Simulation summary

| Formula | Space group | Theory | Constant-volume specific heat capacity at 298 K [J g⁻¹ K⁻¹] |
|---|---|---|---|
| MgNi2AsO6 | P1 | r²SCAN+U | 0.572 |